First-principles data

r²SCAN+rVV10 predicts that YScCSe (space group No. 160) has a conduction-band effective mass of 0.30 mₑ.
hybrid DFT (HSE06) predicts that Ga2Si2O7 (space group No. 12) has an average volume per atom of 10.4 Å³ per atom.
DFT (PBEsol) gives a Hf_Lu center in Sr2LuBiO6 (space group No. 12) (1 out of 4) (remark: doubtful) a total magnetization of the cell of 0.330 μ_B and a maximum spin magnetic moment on a single atom of 0.027 μ_B.
PBEsol+D3 predicts that a neutral Vac_Ga center (next to 4 P) in Ga8P3As2Sb3 (space group No. 156) (48-atom supercell, referenced to the pure elements) (remark: doubtful: it includes the strain energy of another functional's geometry) has a defect formation energy of 4.01 eV.